crystal & symmetry & system & theory & volume [Å³/atom] \\
\hline
ordered Cs$_{0.5}$K$_{0.5}$Br & P-3m1 & +0.75% biaxial strain in the (0001) plane & GGA-PBEsol & 41 \\
CdZn$_5$S$_3$Se$_3$ & Cm & - & LDA & 21 \\